DFT results

Within HSE06 ΔSCF on r2SCAN geometries, a Ga atom (neighbours O at 1.83, 1.89, 1.90 and 1.91 Å; H at 1.74 Å; nearest metal In at 2.90 Å; 1.74 Å from the defect) at interstitial H (charge -1; as H on metal; nearest metals Ga at 1.7 Å, In at 1.9 Å, In at 2.4 Å, Ga at 2.9 Å and Ga at 3.4 Å) in a-InGaO (In:Ga = 1:2) (remark: not checked against measurements; a learned potential made the glass; usually not the lowest form at this charge; without the cell's charged background, about 0.2 eV higher per unit of positive charge) is found to have a Ga 2p XPS binding energy shift vs. the mean over Ga atoms in the defect-free film of -0.46 eV.